DFT results

Calculations on substitutional arsenic on the gallium site (As_Ga) in zinc-blende GaP (electrically neutral, 1x10^20 defects/cc) with r2SCAN + T-matrix and Boltzmann transport (remark: this method missed its lab check) yield an average phonon-defect relaxation rate 1/τ at 0.5 THz, force-constant change only of 0.24 ns⁻¹, an average phonon-defect relaxation rate 1/τ at 1 THz, force-constant change only of 5.6 ns⁻¹, an average phonon-defect relaxation rate 1/τ at 1.5 THz, force-constant change only of 69 ns⁻¹, an average phonon-defect relaxation rate 1/τ at 2 THz, force-constant change only of 280 ns⁻¹ and an average phonon-defect relaxation rate 1/τ at 3 THz, force-constant change only of 71 ns⁻¹.

Calculations on the Br-loss channel forming NH2⁻ in DEA to gaseous NH2Br with ωB97M-V//ωB97X-D3(BJ) (remark: not checked against measurements) yield a minimum energy thermochemically required for the reaction at 0 K of 1.43 eV.

With r2SCAN+rVV10, we obtain for MeNH2 adsorbed on amorphous HfO2 with 6.7 OH per nm² (molecular adsorption, coverage 0.84 nm⁻²) (remark: one small patch, and a learned potential made the glass) a surface distortion energy of 0.22 eV, an adsorbate preparation energy of 0.01 eV, an interaction energy of the deformed adsorbate and surface of -1.49 eV and an Ec^nl contribution to E_ads of -0.30 eV.

Calculations on the mean line of the regular Si atoms inside the amorphous SiO2 on the channel's upper face in a stack of Si(001)/SiO2/HfO2 structure with aluminum incorporated in the gate dielectric with HSE06 ΔSCF (remark: one small model of the interface; the frozen core made Si's shifts 12% too large in test molecules; includes this model's interface dipole) yield a Si 2p chemical shift from the average binding energy in the bulk-like region of the elemental Si of 3.48 eV.